Task: estimate the the Bethe-Salpeter equation (on r²SCAN's bands) result for Mg11Zn(NO3)2(OH)14F8 [P1].
Answer: E_b^BSE (lowest singlet exciton) 3.781 eV, exciton singlet–triplet splitting 460.8 meV and energy difference ΔE between the first non-dark singlet state and the lowest singlet state 2562 meV

Q: What does the Bethe-Salpeter equation (on r²SCAN's bands) give for Bi2GeO5 [Cmc21]?
A: The E_b^BSE (lowest singlet exciton) is 0.259 eV, the energy of the first bright exciton relative to the lowest singlet exciton is 0.000 meV, the energy difference ΔE between the first non-dark singlet state and the lowest singlet state is 0.000 meV, the total oscillator strength per unit volume of the lowest-energy bright exciton is 0.34 per nm³, the oscillator strength of the first bright exciton along its strongest polarization direction is 1.0 per nm³ and the exciton singlet–triplet splitting is 41.3 meV.